Calculated properties

With r2SCAN meta-GGA, we obtain for an O atom (bonded to 1 In and 2 Ga; 3.66 Å from the defect) at interstitial H (charge -1; as a hydroxyl; nearest metals Ga at 2.4 Å, In at 2.5 Å, In at 2.6 Å, In at 2.8 Å and Ga at 3.0 Å) in low-density amorphous InGaZnO4 (4.75 g/cm³) (remark: not checked against measurements; a learned potential made the glass; it may ionize in a larger cell; metals trap two of the electrons, and in HSE06 such forms are almost never as stable as charge +1; without the cell's charged background, about 0.2 eV higher per unit of positive charge; with the core hole its sign may differ) an O 1s binding energy shift without final-state effects, relative to the O average in the defect-free film of 0.58 eV and an initial-state oxygen 1s core-electron binding energy minus that of the same atom without the defect of -0.02 eV. With r2SCAN meta-GGA, we obtain for an O atom (bonded to 4 Zn; 3.96 Å from the defect) at interstitial H (charge -1; as a hydroxyl; nearest metals Zn at 2.5 Å, Zn at 2.7 Å, Zn at 2.8 Å, Ga at 2.9 Å and Ga at 3.0 Å) in a-Ga-Zn-O (cation ratio Ga:Zn = 1:2) (remark: not checked against measurements; a learned potential made the glass; it may ionize in a larger cell; metals trap two of the electrons, and in HSE06 such forms are almost never as stable as charge +1; without the cell's charged background, about 0.2 eV higher per unit of positive charge; with the core hole its sign may differ) an O 1s binding energy shift without final-state effects, relative to the O average in the defect-free film of -0.06 eV and an initial-state oxygen 1s core-electron binding energy minus that of the same atom without the defect of 0.00 eV. Calculations on an O atom (bonded to 4 In; 2.64 Å from the defect) at interstitial H (charge -1; as H on metal; nearest metals In at 1.8 Å, In at 2.0 Å, In at 2.8 Å, In at 3.0 Å and In at 3.4 Å) in amorphous mixed oxide of indium, gallium and zinc in the atomic proportions 3:1:2 with r2SCAN meta-GGA (remark: not checked against measurements; a learned potential made the glass; usually not the lowest form at this charge; includes a lasting rearrangement of the glass; without the cell's charged background, about 0.2 eV higher per unit of positive charge; with the core hole its sign may differ) yield an O 1s binding energy shift without final-state effects, relative to the O average in the defect-free film of -0.01 eV and an initial-state oxygen 1s core-electron binding energy minus that of the same atom without the defect of 0.07 eV.